Simulation summary

compound	space group	method	remark	net spin moment [μ_B/atom]
Sr$_2$YS$_3$	No. 12	r2SCAN+rVV10	-	0.00
Ca$_3$AsN	No. 62	r2SCAN+rVV10	-	0.00
LuTa4Re3Os2	R-3m	r2SCAN	-	0.00
Sr$_3$TaAs$_3$O	No. 62	r2SCAN+rVV10	-	0.00
Cr$_9$S$_{14}$	No. 175	r2SCAN	the magnetic order is undecided	0.35
Pb$_2$HfO$_6$	No. 60	HSE06	-	0.00
NaAgAu$_2$Hf$_2$O$_6$	No. 12	r2SCAN	-	0.00
Ca3C18F2	P-62m	r2SCAN+rVV10	-	0.00
Ca$_4$MgTe$_2$S$_3$	No. 166	r2SCAN+rVV10	-	0.00
Sc$_5$Hf$_3$	No. 38	r2SCAN	the magnetic order is undecided	0.17
Y2RuO6	P21/c	r2SCAN	-	0.00
TaRe$_3$N$_6$	No. 193	r2SCAN	-	0.00